With HSE06, we obtain for a trigonal LaPtSbO6(11-20) slab (space group P312) (10.5 Å slab) an ionization potential of 6.93 eV.
Calculations on a monoclinic WTi3Mo2C6(100) slab (space group C2/m) (4.6 Å slab) with HSE06 (remark: doubtful: it includes the strain energy of another functional's geometry) yield a surface energy σ of 3.37 J/m^2.
With MS-B86bl, we obtain for Sr substituting for Rb in Rb2PtH6 (space group Fm-3m) (1 in 16) (remark: doubtful: it includes the strain energy of another functional's geometry) a ΔE_sub of 0.69 eV.
Calculations on a (010) film of Ru2CuAl3 (about 12 Å thick ({110} on the underlying cubic axes)) with BLYP yield a work function φ of 4.35 eV.
With TM, we obtain for Ga substituting for Al (site 2 of 3) in CoAl5 (space group P-3m1) (1 in 20) a DOS near EF (about ±0.4 eV) of 0.485 states/eV per atom, a spin polarization near EF of -18.11 %, a net μ_spin per cell of 2.519 Bohr magnetons and a largest atomic spin magnetic moment of 0.713 Bohr magnetons.
Calculations on nitrogen replacing carbon (next to 6 Zr) in trigonal ordered Hf0.5Zr1.5C (space group P-3m1) (sublattice concentration 1/12) with r²SCAN yield a cell length a of 6.622 Å, a length of lattice vector c of 5.397 Å, an average distance from the dopant site to its 6 nearest neighbors of 2.282 Å and a lattice volume change on a per-atom basis of -0.560 %.
Calculations on a neutral copper monovacancy (next to 10 Cu and 2 Zn) in cubic Cu7Zn (space group Fm-3m) (32-atom supercell, Cu-rich conditions) with r²SCAN yield a ΔEf of 1.03 eV.
With PBEsol, we obtain for a neutral Al vacancy in Ca6Al2O (space group C2/m) (36-atom cell) a DOS near EF (about ±0.4 eV) of 0.686 states/eV per atom.
Calculations on germanium replacing bismuth in hexagonal BaCuBi (space group P6_3/mmc) (sublattice concentration 1/8) with optB88-vdW yield a calculated HOMO-LUMO gap of 0.000 eV.
With HSE06, we obtain for neutral interstitial lithium in rhombohedral K2SrSnCl6 (space group R3) (supercell size: 30 atoms, reference: pure elements) (remark: doubtful: it includes the strain energy of another functional's geometry) a ΔEf of -0.23 eV.
Calculations on lithium replacing silver (site 1 of 2) in triclinic Ag4Al5 (space group P-1) (sublattice concentration 1/16) with HSE06 (remark: doubtful: it includes the strain energy of another functional's geometry) yield a ΔE_sub of -0.39 eV.
Calculations on Ga substituting for Zn (site 1 of 4) in Ta3MoZn8 (space group P3m1) (1 in 24) with PBEsol yield a ΔE_sub of -0.37 eV.
Calculations on the (11-20) surface of CsAuF6 (space group R-3) (8.0 Å film) with r2SCAN+SOC yield an E_vac − E_CBM of 6.18 eV.
With PBEsol+DMFT, we obtain for tetragonal Hf2CrSi2 (space group P4/mbm) a largest paramagnetic-state d-shell local moment at long times of 0.573 Bohr magnetons, a highest instantaneous on-site magnetic moment of the d electrons of 2.064 Bohr magnetons and a ratio of the quasiparticle effective mass to the band mass of 1.357.
Calculations on rhombohedral InBiSe2 (space group R3m) with PBEsol yield a calculated minimum direct energy gap of 0.652 eV.
Calculations on SnGe3STe3 (space group Pm) with r²SCAN yield a mean atomic volume of 27.9 Å3/atom.